First-principles data

diamond-cubic Ge [Fd-3m], Cr on Ge's site, at the measured lattice, charge -1, spin 3/2, about C3v symmetry, nucleus: Ge with 4 Ge at 2.45 to 2.46 Å, 6.17 Å from the atom with the most spin, mean of 6 alike by PBEsol on HSE06 geometries (remark: may be spin-contaminated; sensitive to the k-mesh; the isotropic part lacks core polarization) -> isotropic ⁷³Ge hyperfine constant 0.08 MHz, b(⁷³Ge) (hyperfine tensor with A∥ = a + 2b) 0.24 MHz